Calculated properties

Calculations on Pt2CuAl in P4/mbm (on the lattice of Pt2PdAl) with DFT-LDA yield an electronic DOS in a window of about ±0.4 eV centered on the Fermi energy of 0.394 states/eV per atom.
With GGA-PBEsol, we obtain for Co2PdPtNi8 in C2/m (remark: doubtful: it relaxed to a cell whose proportions differ from the given one's by over 8%) an electronic DOS in a window of about ±0.4 eV centered on the Fermi energy of 1.368 states/eV per atom, a degree of spin polarisation around E_F of -66.21 %, a G_VRH of 108.6 GPa, a VRH Young's modulus of 281.4 GPa, a highest zone-center phonon frequency of the computed cell of 293.7 1/cm and a maximum site-projected spin moment of 1.826 μ_B.
Calculations on lanthanum cobalt nickel selenide (La2CoNiSe6) in R-3, #148 with HISS+SOC yield an electronic DOS in a window of about ±0.4 eV centered on the Fermi energy of 0.198 states/eV per atom.
With HSE, we obtain for V5NbC2N4 in Amm2 (on the lattice of Ta5NbC2N4) an electronic DOS in a window of about ±0.4 eV centered on the Fermi energy of 0.267 states/eV per atom.